Simulation summary

When cubic TaRu2Ge (Fm-3m, no. 225) is calculated with HSE06 hybrid DFT, the computed electronic band gap is 0.00 eV.
When orthorhombic Au3Zn2Al (Cmmm, no. 65) (at 10 GPa) is calculated with HSE06 hybrid DFT, the computed electronic band gap is 0.00 eV.
When monoclinic Bi3SbO2Se4 (Cm, no. 8) is calculated with r2SCAN0+SOC, the computed electronic band gap is 1.52 eV.
We ran HSE06 hybrid DFT on orthorhombic TiCuZnAl (Pmmm, no. 47) (remark: doubtful: it relaxed to a cell whose proportions differ from the given one's by over 8%) and found that its computed electronic band gap is 0.00 eV.
We ran HSE06 hybrid DFT on Ba2Y2O5 (C2/m) (-4.5% uniaxial strain along [100], other dimensions held) and found that its computed electronic band gap is 4.22 eV.
When tetragonal Be2CdHgSe4 (I-4, no. 82) is calculated with DD-r2SCANH, the computed electronic band gap is 2.50 eV.
When Pb3Ge2Si (P3m1) is calculated with HISS, the computed electronic band gap is 0.00 eV.
We ran evGW@r2SCAN on tetragonal SrCaCl4 (P4/mmm, no. 123) and found that its computed electronic band gap is 8.47 eV.